Calculated properties

According to r2SCAN+U+rVV10, CuZn3O4 [Pc, No. 7] has a volume per atom of 11.6 Å³ per atom.